With r²SCAN, we obtain for the Ag_Cu-O_i pair in Cu (Fm-3m, cubic) (108 atoms in the defect-free supercell) (remark: not checked against measurements; only an order of magnitude, with no vibrational entropy) an equilibrium log₁₀[c_pair/(c1 c2)] in dilute solution at 100 °C (c1 and c2 for unpaired atoms, all concentrations per host atom) of 2.7 and an equilibrium log₁₀[c_pair/(c1 c2)] in dilute solution at 400 °C (c1 and c2 for unpaired atoms, all concentrations per host atom) of 2.0.